formula & symmetry & system & method & calculated energy band gap [eV] & lab value \\
\hline
TiHfO4 & I-4m2, No. 119 & ε_biax = -1.2% in the (001) plane & GW (G0W0 from PBE) & 4.1 & TiHfO4 (orthorhombic, Pbcn): optical gap 3.42 eV (film, annealed, indirect allowed transition, XPS Hf:Ti 0.38:0.62, optical absorption) \\
PdNi6 & Immm & -0.8% biaxial strain in the (010) plane & DFT (PBEsol) & 0.0 & - \\